Task: estimate the BEEF-vdW result for a neutral vanadium vacancy defect (Va_V) in TaV2W3 in P4/mmm, #123 (24-atom cell).
Answer: density of states within about 0.4 eV of the Fermi level 0.884 states/eV per atom

Task: estimate the MS1 result for the (110) surface of BaSrMgAs2 in Cmc21 (13.1 Å film).
Answer: calculated smallest direct gap 1.187 eV

Task: estimate the PBEsol result for the (100) surface of Ga4AlN3P2 in C2 (3.8 Å film) (remark: doubtful: the gap is so narrow that the bands may be crossed or inverted).
Answer: calculated smallest direct gap 0.225 eV

Q: What does r2SCAN give for K2Sr2Ge2O7 in P-3 (remark: doubtful)?
A: The hole mass (harmonic mean over directions) is 4.120 m_e.

Q: What does r2SCAN give for neutral Al on the Ti site (Al_Ti) in TiCu2Al in P2/m, #10 (36-atom cell)?
A: The density of states within about 0.4 eV of the Fermi level is 0.696 states/eV per atom.

Task: estimate the HSE06 result for Sb at the Te position (Sb_Te) (site 2 of 3) in Pb6SSe2Te3 in P1, #1 (1 in 6) (remark: doubtful: it includes the strain energy of another functional's geometry).
Answer: substitution energy 1.53 eV

Q: What does PET-MAD-S 1.6+D3(BJ) (machine-learned potential) give for a sheet of Te2As2Se in R-3m (3 layers)?
A: The cleavage energy is 0.38 J/m2.

Task: estimate the HSE06 result for Mg at the In position (Mg_In) (site 2 of 2) in ordered In0.4Al0.6P0.2As0.8 in R3m, #160 (1 in 8) (remark: doubtful).
Answer: net spin moment of the cell 0.000 μB and largest spin moment on one atom 0.000 μB

Q: What does PBEsol give for Sc at the Mo position (Sc_Mo) (site 4 of 5) in a sheet of ordered MoSe1.6Te0.4 (20% Sc)?
A: The lattice constant a is 3.337 Å, the lattice constant b is 29.55 Å, the height between the outermost atoms is 3.848 Å, the mean distance from the doped site to its 6 nearest neighbours is 2.666 Å and the change in area per atom is 4.070 %.

Task: estimate the PBEsol result for Y4AgZn in P4/mmm, #123 (remark: without LO-TO splitting).
Answer: highest zone-center phonon frequency 145 cm-1

Q: What does PBEsol give for the (11-20) surface of CaPb2Te3 in P-3m1 (11.3 Å film)?
A: The electron affinity is 3.69 eV.

Task: estimate the r2SCAN+SOC result for the (110) face of Rh2AgSi in P4/mmm, #123 (8.1 Å film).
Answer: work function 4.81 eV

Q: What does PET-OMat-S (machine-learned potential) give for a neutral P vacancy defect (Vac_P) (site 2 of 3) in GaAl5P3As3 in Pm, #6 (24-atom cell, from the pure elements)?
A: The formation energy is 3.70 eV.

Q: What does PBEsol+D3(BJ) give for Pb at the Ag position (Pb_Ag) (site 1 of 5) in Au3Ag12Cu in P4/mmm, #123 (1 in 24) (remark: doubtful: it includes the strain energy of another functional's geometry)?
A: The substitution energy is 0.36 eV.

Task: estimate the MACE-MPA-0 (machine-learned potential) result for Zr3Ti3SiAs2 in P-62m, #189.
Answer: elastic constant C44 104.8 GPa, Poisson's ratio (Hill average) 0.260, longitudinal speed of sound in a polycrystal 6.423 km/s, transverse speed of sound in a polycrystal 3.656 km/s and elastic Debye temperature 465.7 K

Task: estimate the HSE06+D3 result for Mg3Sn5O8 in Cmm2, #35.
Answer: calculated band gap 1.20 eV

Q: What does r2SCAN give for Pb at the Pd position (Pb_Pd) in palladium diselenide in Pa-3, #205 (1 in 8) (remark: doubtful)?
A: The substitution energy is 0.58 eV.

Task: estimate the MS0 result for Mn at the Sb position (Mn_Sb) in Y8Sb3Te4S in R-3m, #166 (1 in 6) (remark: doubtful: it includes the strain energy of another functional's geometry).
Answer: substitution energy 3.83 eV

Q: What does LDA give for the (010) face of Ca3Ga2Ge4 in C2/m, #12 (4.1 Å film)?
A: The electron affinity is 3.78 eV.

Q: What does r2SCAN give for SrMg5 in P6/mmm, #191?
A: The density of states within about 0.4 eV of the Fermi level is 0.545 states/eV per atom.

Q: What does PBEsol give for Nb at the Ta position (Nb_Ta) in Ta2RuCo5 in Cmmm, #65 (1 in 8)?
A: The substitution energy is 0.26 eV.

Q: What does PET-OMat-S (machine-learned potential) give for Sc at the Nb position (Sc_Nb) in η-carbide Nb3Cr3C (1 in 12)?
A: The substitution energy is 0.24 eV.

Task: estimate the HSE06 result for RbAgSe3 in C2/c, #15.
Answer: calculated widest gap near the Fermi level 1.282 eV and calculated gap between filled and empty levels 1.282 eV

When LaAlO3 (perovskite) is measured, the band gap is 5.6 eV (d-state bandgap).
Q: What does rMS-RPBEl give for lanthanum aluminate in P21/m, #11?
A: The calculated band gap is 4.90 eV.